Simulation summary

rutile TiO2 with 1 Y for Ti and 1 Sb for Ti in 16 formula units, lowest arrangement found, stress-free, space group Cm, the ideal rutile cell's axes a ≤ b
functional: PBEsol on r²SCAN+rVV10 geometries
remark: not checked against measurements; the rutile cell can't hold a distortion that may lower it
site-averaged aa component of the Sb Born effective charge tensor: 5.77 e
mean antimony dynamical effective charge along the b axis: 5.77 e
mean antimony Born dynamical charge along c: 5.86 e
site-averaged aa component of the O Born effective charge tensor: -2.96 e
mean oxygen dynamical effective charge along the b axis: -2.96 e
mean oxygen Born dynamical charge along c: -3.51 e